Simulation summary

At the r2SCAN+U level, trigonal NiNpMoO6 [P-31c, no. 163] shows a conduction-band effective mass of 3.30 m_e.
According to r2SCAN+rVV10, LiSn2BrCl4 [C2/m] has a conduction-band effective mass of 0.49 m_e.
According to r2SCAN+rVV10, orthorhombic Cs2Pt3S4 [Fmmm, no. 69] has a conduction-band effective mass of 1.30 m_e.
At the r2SCAN+U level, monoclinic RbGdFeO3 [P21/m, no. 11] shows a conduction-band effective mass of 0.61 m_e.
At the r²SCAN level, triclinic K4SnSb2F14 [P-1, no. 2] shows a conduction-band effective mass of 1.70 m_e.
At the r2SCAN+rVV10 level, rhombohedral PbMg3Cl8 [R-3m, no. 166] shows a conduction-band effective mass of 0.85 m_e.
At the r²SCAN level, NbCoRuSn [F-43m] shows a conduction-band effective mass of 0.38 m_e.
According to r2SCAN+rVV10, rhombohedral Sb2Te3 [R-3m] has a conduction-band effective mass of 0.15 m_e.